| Formula | Symmetry | Case | Functional | Remark | Isotropic ¹H hyperfine coupling a [MHz] | Axial ¹H hyperfine coupling b (A∥ = a + 2b) [MHz] | Net spin on the atom (in its Voronoi cell) [electrons] |
|---|---|---|---|---|---|---|---|
| 4H-SiC | - | (C(Si)–H(i)) defect complex, 4H polytype, charge 0, spin 1/2, on the hexagonal site of Si, about Cs symmetry, nucleus: H with 1 C at 1.09 Å, part of the defect, 1.65 Å from the atom with the most spin | r2SCAN on HSE06 geometries | - | -29.2 | 23.8 | 0.053 |
| alpha-quartz SiO2 | P3_221 | (N(O)–H(i)) defect complex, charge -1, spin 1/2, about C1 symmetry, nucleus: H with 1 N at 1.08 Å, part of the defect and with the most spin | PBEsol on HSE06 geometries | this charge is never the stable one | 31.7 | 21.4 | 0.239 |
| monoclinic HfO2 | - | (La(Hf)–H(i)) defect complex, charge -1, spin 1/2, about C1 symmetry, nucleus: H with 1 O at 0.98 Å, 1 Hf at 2.37 Å and 1 La at 2.83 Å, part of the defect, 2.37 Å from the atom with the most spin | r2SCAN on HSE06 geometries | this charge is never the stable one | 6.97 | 2.04 | 0.011 |
| diamond cubic Si | Fd-3m | vacancy of Si next to interstitial H, charge 0, spin 1/2, about Cs symmetry, nucleus: H with 1 Si at 1.49 Å, part of the defect, 2.85 Å from the atom with the most spin | DD-PBE0 on HSE06 geometries | - | 1.20 | 3.56 | 0.046 |
| alpha-Al2O3 | R-3c | interstitial H, charge 0, spin 1/2, about S6 symmetry, nucleus: H with 2 Al at 1.93 Å and 6 O at 2.03 Å, part of the defect and with the most spin | DD-PBE0 on HSE06 geometries | this charge is never the stable one | 1440 | 8.32 | 0.669 |